Computed values

## TiSnSe4O12 (P-1, no. 2)
B3LYP results
remark: doubtful: it includes the strain energy of another functional's geometry
excess enthalpy over a mechanical mixture of P21/c TiSe2O6 and P21/c SnSe2O6: 1.042 meV per atom